Calculations on As on Cd's site in wurtzite CdS (P63mc) with r2SCAN+rVV10 yield a closest arsenic–sulfur distance, charge state +3 of 2.21 Å and a distance of the As atom from the lattice site, charge +3 of 0.01 Å.